Simulation summary

NiSi(010) (clean surface, Pnma indexing, b = shortest axis), surface Ni atom (bonded to 4 Si, and to Mo of the adsorbate; 0.1 Å below the adsorbate-free surface's top heavy atom) beside reacted MoF6 (split into F4Mo (on Ni and Si) and 2 × F (on Si)), 0.89 nm⁻² coverage / PBEsol ΔSCF on r²SCAN+rVV10 geometries (remark: its lab check passed, but had no case like this; the thin slab distorts; the surface is metastable, as it has a lower form; its calibration, in a metal, may not carry over; other products may be lower) / Ni 2p3/2 XPS peak position on a Fermi-referenced binding-energy scale calibrated with one measured line: 852.85 eV